crystal & symmetry & case & functional & remark & result \\
\hline
C22H12N2O2S & P-1 & - & rVV10 & - & theoretical Eg (direct) 0.954 eV \\
Al5Ga2P7 & R3m & uniaxial ε_[11-20] = +2%, ε⊥ = 0 & PBEsol & - & electron effective mass m* 0.35 m_e \\
MoRb4S4 & P-43m & shear strain of +3.6% between the [110] and [001] directions & HSE06@PBE & - & highest spin moment of any atom 1.348 μB \\
Co2YSb2 & I4/mmm & - & PET-OMat-S (machine-learned potential) & - & bulk modulus B0 98 GPa \\
Sr2AsF & R-3m & - & r2SCAN & doubtful: the cell is unstable against strain in DFT & stiffness matrix element C11 58.64 GPa; stiffness matrix element C12 38.14 GPa; stiffness matrix element C13 22.39 GPa; stiffness matrix element C33 32.32 GPa; stiffness matrix element C44 20.78 GPa \\
Co2Nb2SiGe & P-4m2 & uniaxial [001] strain of +1.2% & WC & - & theoretical energy gap 0.93 eV \\
AgSb2F12 & P-1 & (001) in-plane biaxial strain of +1.6% & GAM & doubtful: the average over energy may be far from the value at the Fermi level itself, and can even change the other way & DOS within ~0.4 eV of EF 0.257 states/eV per atom \\
WV2CrN4 & P-6m2 & P-6m2-type order, 18% pairs of dissimilar atoms & PBEsol & - & theoretical energy gap 0.00 eV \\
C10H14O4Pt & P-1 & external pressure of 4 GPa & rev-vdW-DF2 & doubtful & hole effective mass mh* harmonically averaged over directions 1.420 m_e \\
La4AlSiNO8 & P21/c & - & PBEsol & - & average volume per atom 15.4 Å3/atom \\
MgK2GeS4 & I-42m & - & r2SCAN & - & isotropic shear modulus μ (Hill approximation) 17.45 GPa; Hill-averaged Young's modulus 43.69 GPa; stiffness matrix element C11 52.98 GPa; stiffness matrix element C12 12.71 GPa; stiffness matrix element C13 10.78 GPa \\
InAl2N2As & P3m1 & - & LAK & - & DOS within ~0.4 eV of EF 0.158 states/eV per atom \\
Pt4Cr3 & I4/mmm & keeping the Cr3Rh4 lattice & r2SCAN & - & DOS within ~0.2 eV of EF 1.063 states/eV per atom \\
ordered InP0.2As0.8 & I4/mmm & - & GFN1-xTB (tight binding) & - & average volume per atom 19.5 Å3/atom \\
Pb2LaNaO6 & P4/mmm & - & SevenNet-l3i5 (machine-learned potential) & - & ΔEf -1.54 eV/atom \\
GaCoGe & P4/nmm & - & vdW-DF2 & - & net spin moment 0.16 Bohr magnetons per atom \\